First-principles data

r2SCAN ΔSCF predicts that Zn substituting for Ti in anatase (TiO2) (charge 0, atom: Ti with 6 O at 1.78 to 2.04 Å, 3.2 Å from the defect) (remark: such values missed their lab check, which had only other elements; metastable, as the same atoms form a lower defect) has a core-level Ti 2p binding-energy shift (relative to the perfect crystal) of -0.34 eV, an initial-state part of the Ti 2p shift (relative to the perfect crystal) of -0.49 eV and a final-state (screening) part of the Ti 2p shift (relative to the perfect crystal) of 0.15 eV. r2SCAN ΔSCF gives the C–Ti complex (C_Si–Ti_Si) in beta-Si3N4 (charge 0, atom: Ti with 4 N at 1.88 to 1.92 Å, part of the defect) (remark: such values missed their lab check, which had only other elements) a core-level Ti 2p binding-energy shift (relative to Ti on Si's site at charge 0) of -0.01 eV, an initial-state part of the Ti 2p shift (relative to Ti on Si's site at charge 0) of 0.07 eV and a final-state (screening) part of the Ti 2p shift (relative to Ti on Si's site at charge 0) of -0.08 eV. PBEsol ΔSCF on r2SCAN geometries gives the Si–Ti complex (Si_C–Ti_Si) in 4H-SiC (4H polytype, charge 0, on the C site with 4 Si at 1.89 Å and the Si site with 4 C at 1.88 to 1.89 Å, atom: Ti with 4 C at 1.99 to 2.33 Å and 4 Si at 2.35 to 2.64 Å, part of the defect) (remark: such values missed their lab check, which had only other elements) a core-level Ti 2p binding-energy shift (relative to Ti on Si's site at charge 0) of -0.83 eV. PBEsol ΔSCF on r2SCAN geometries predicts that Ti substituting for La in hexagonal La2O3 (charge -1, atom: Ti with 4 O at 1.94 to 2.02 Å, part of the defect) (remark: such values missed their lab check, which had only other elements; the ground state's spin is unsure) has a core-level Ti 2p binding-energy shift (relative to Ti on La's site at charge +1) of -1.99 eV. r2SCAN ΔSCF predicts that a Ti atom (bonded to 5 N at 2.07 to 2.12 Å and 1 O at 2.08 Å; bonded to the added O; 2.2 Å into the electrode from the electrode's outer plane against the amorphous HfO2) at O on N's site (in the electrode's outer plane against the amorphous HfO2) in a stack of amorphous HfO2 and amorphous SiO2 between TiN(001) electrodes with 1.7 more O per nm² (remark: atoms' shifts narrowly missed their lab check; one small model of the interface; the stack has a lower, rebuilt form) has a core-level Ti 2p binding-energy shift (relative to the same atom without the defect) of 0.09 eV. r2SCAN ΔSCF predicts that a Ti atom (bonded to 5 N at 2.03 to 2.12 Å and 1 O at 2.21 Å; bonded to the added O; 4.2 Å into the electrode from the electrode's outer plane) at O on N's site (4.2 Å into the electrode from the electrode's outer plane) in a stack of amorphous HfO2 between TiN(001) electrodes (remark: atoms' shifts narrowly missed their lab check; one small model of the interface; the stack has a lower, rebuilt form) has a core-level Ti 2p binding-energy shift (relative to the same atom without the defect) of -0.04 eV. LAK ΔSCF on r2SCAN geometries gives a Ti atom (bonded to 1 H at 1.74 Å and 6 N at 2.13 to 2.19 Å; bonded to the added H; 2.2 Å into the electrode from the electrode's outer plane) at interstitial H (3.2 Å into the electrode from the electrode's outer plane) in a stack of amorphous SiO2 capacitor with TiN(001) electrodes and 1.7 excess O atoms per nm² (remark: atoms' shifts narrowly missed their lab check; one small model of the interface) a core-level Ti 2p binding-energy shift (relative to the same atom without the defect) of -0.01 eV. PBEsol ΔSCF on r2SCAN geometries gives N on O's site next to Ti on Hf's site in monoclinic HfO2 in P21/c (charge +3, on the O site with 3 Hf at 2.04 to 2.14 Å, atom: Ti with 6 O at 1.91 to 2.51 Å and 1 N at 1.99 Å, part of the defect) (remark: such values missed their lab check, which had only other elements) a core-level Ti 2p binding-energy shift (relative to Ti on Hf's site at charge 0) of 0.15 eV. r2SCAN ΔSCF predicts that the Ti–O complex (Ti_Zr–O_i) in m-ZrO2 (charge -2, atom: Ti with 7 O at 1.86 to 2.62 Å, part of the defect) (remark: such values missed their lab check, which had only other elements) has a core-level Ti 2p binding-energy shift (relative to Ti on Zr's site at charge 0) of -0.56 eV, an initial-state part of the Ti 2p shift (relative to Ti on Zr's site at charge 0) of -0.59 eV and a final-state (screening) part of the Ti 2p shift (relative to Ti on Zr's site at charge 0) of 0.03 eV.